With r²SCAN, we obtain for Ti segregant at the Σ11 (113)[1-10] STGB in fcc Cu (Cu-site substitution, d = 1.2 Å from the GB plane, GB area per solute 0.85 nm²) (remark: this method missed its lab check) a segregation energy ΔE_seg from a bulk Cu substitutional site (negative if bound) of -0.05 eV.